First-principles data

compound, symmetry, case, method, remark, result
HF2⁻ attack on a Ti(OH)3-OTi(OH)3 cluster representing TiO2 with Ti–O bond rupture in aqueous medium, -, "pathway with the entering group first bound to the metal, at 1 M etchant with 6 more explicit waters", ωB97M-V/SMD//B3LYP-D4, "this method missed its lab check; includes the metal's uptake of water; the metal may hold too few waters; forms with a further bridge, which can be much lower, were left out", electronic energy of the product complex relative to the separated reactants -118.5 kJ/mol
amorphous oxide with a metal composition of In:Ga:Zn = 3:2:1, -, "O atom (bonded to 3 In and 1 Zn; 3.71 Å from the defect) at an O vacancy (charge +2; the missing O was bonded to 2 In, 1 Ga and 1 Zn; nearest metals In at 2.3 Å, In at 2.3 Å, Ga at 2.3 Å, Zn at 2.4 Å and Ga at 3.6 Å)", HSE06 on r2SCAN geometries, such values missed their lab check; a learned potential made the glass; includes a lasting rearrangement of the glass, quadrupole coupling C_Q of ¹⁷O 4.29 MHz
pristine copper (111) surface, -, "one impact of a neutral 5 eV O atom, normal incidence, impact line 0.71 Å from one top Cu atom and 1.90 Å from another top Cu atom, slab at 0 K", PBEsol on r2SCAN geometries, "not checked against measurements; one trajectory, not a mean", "lasting energy change (of the relaxed slab holding the O and whatever left it, at rest, over the untouched slab and the free projectile) -4.88 eV"
amorphous In-Ga mixed oxide with a molar In-to-Ga ratio of 1:2, -, "O atom (bonded to 1 In and 2 Ga; 2.84 Å from the defect) at an O vacancy holding two H (charge 0; as two H on metals; the missing O was bonded to 2 Ga; nearest metals Ga at 1.7 Å, Ga at 1.9 Å, Ga at 2.6 Å, In at 3.4 Å and In at 3.5 Å)", r²SCAN, such values missed their lab check; a learned potential made the glass; includes a lasting rearrangement of the glass, quadrupole coupling C_Q of ¹⁷O 5.27 MHz; field-gradient asymmetry η 0.20
O vacancy with added F near the interface of orthorhombic Hf0.5Zr0.5O2(100) on amorphous Al2O3, -, "d_int = 0.7 Å (in a-Al2O3, from interface #1)", r²SCAN, one site in one model; shallow levels aren't counted, stable charge across the gap of orthorhombic Hf0.5Zr0.5O2 1 e
clean Ga-adatom GaN(0001)-(2×2) surface, -, "reaction Zn(C2H5)2(g) → ZnC2H5* + C2H5* (dissociative adsorption; ZnC2H5 goes to the Ga rest atom and C2H5 to the Ga adatom) at an adatom and the nearest rest atom (bare Ga and bare Ga), lateral cell area of 1.05 nm²", r2SCAN+rVV10, this method missed its lab check on barriers; no saddle was found; one fragment hasn't reached its own site, activation barrier (from the start of the path) 0.00 eV
Mo2N, "I4_1/amd, #141", diffusion of interstitial Os, r²SCAN, -, Bader charge of Os (at the transition state) -0.41 e; magnetic moment of Os (at the transition state) 0 μB; relaxation volume (at the transition state) 22.2 Å³; shortest Os-N distance (at the transition state) 2.06 Å; shortest Os-Mo distance (at the transition state) 2.26 Å
Cl-terminated m-HfO2(-111) (9.2 Cl nm⁻²), -, "reaction Hf(CF3COO)2* + Cl* + CF3COOH(g) → Hf(CF3COO)3* + HCl(g) at a top Hf atom (originally bonded to 4 O and 3 Cl), A = 1.31 nm² per surface cell", rev-vdW-DF2//r2SCAN+rVV10, not checked against measurements; includes the strain of a crowded layer; may include a rearrangement of the surface, reaction energy of the ligand's uptake -0.19 eV
"adsorbed Si3H8 on tetragonal WSi2(112) (Si termination, Si precoverage 14.5 nm⁻²)", -, lateral cell area: 1.24 nm², rev-vdW-DF2, the surface itself rearranges; the layer rearranges into a lower form than its reference; an adsorbed state may be short-lived; the search may have missed a lower arrangement of the layer, net Bader charge on the adsorbate -0.05 e; work function change on adsorption -0.02 eV; highest harmonic wavenumber of the adsorbate 2153 cm-1
Ta2C, "P-3m1, #164", diffusion of interstitial Fe, r²SCAN, not checked against measurements, migration barrier (within the (001) plane) 2.83 eV; upper bound on the migration barrier (in all three dimensions) 3.93 eV; solution energy at the highest saddle (against bulk Fe) 7.41 eV
gaseous WCl5, -, name: tungsten pentachloride, binary-encounter-Bethe (BEB) theory on G0W0 levels//ωB97X-D3(BJ), not checked against measurements, total electron-impact ionization cross section at 70 eV 21.8 Å²; total electron-impact ionization cross section at 100 eV 20.9 Å²; total electron-impact ionization cross section at 200 eV 16.1 Å²; total electron-impact ionization cross section at 500 eV 9.26 Å²; total electron-impact ionization cross section at 1000 eV 5.56 Å²
"Ga+Lu co-substituted rocksalt AlN (cation-site fractions: 4.17% Ga, 4.17% Lu)", -, "σ = 0, single SQS configuration, Al44Ga2Lu2N48", r²SCAN, not checked against measurements, lattice constant a 4.087 Å
gaseous Re(C9H18N)O3 (C9H18N has SMILES CC1(C)CCCC(C)(C)[N-]1), -, "from the crystal with space group Pnma, 4 formula units per primitive cell", rev-vdW-DF2, -, dipole moment 6.19 D; lowest harmonic wavenumber 15 cm-1; mean Re-O bond length 1.735 Å; mean Re-N bond length 1.934 Å
hexagonal La2O3, P-3m1, "Ni on La's site, net spin 6 μB at charge +3 and 5 μB at charge +2", HISS, the same atoms are lower as another defect; the spin is unsure; the host itself traps this carrier about as well; this method missed its lab check, transition level above valence band (+3/+2) 1.02 eV; transition level below conduction band (+3/+2) 4.87 eV
vitreous ZrSiO4, -, "reaction Si-O + H2 → Si-H + H-O of one molecule with one Si-O bond, at one typical 1.65 Å bond of the attacked SiO4 unit, leaving O shared by 1 Si and 2 Zr, its other bonds at 98° and 139° to this one", PBE0-D3(BJ) on r2SCAN+rVV10 geometries, not checked against measurements; a learned potential made the glass; the search is unsure in glasses with a metal, energy of the molecule beside the bond before it reacts (relative to the free gas and the empty glass) 0.06 eV
scission of the Si-N bond of SiF3-N(SiH3)2 (a Si3N4 model cluster) by HF2⁻ in aqueous solution, -, "2 additional explicit water molecules, 1 M etchant, associative pathway, not the lowest path found", LC-ωPBE-D3(BJ)/SMD//B3LYP-D4, this method missed its lab check; ωB97M-V's Si-N barriers are far below those from measured etch rates, Gibbs energy barrier at 25 °C (largest rise from the reactants or any minimum reached first) 32.9 kJ/mol